Computed values

- Hf2Si3CGe4 (space group R3m): PET-MAD-S 1.6 (machine-learned potential) lowest optical phonon frequency at Γ (imaginary shown as negative) -34.35 cm⁻¹
- YPb2TaO6 (space group P4/mmm), on the lattice of ScPb2TaO6: GGA-PBE lowest optical phonon frequency at Γ (imaginary shown as negative) -260.4 cm⁻¹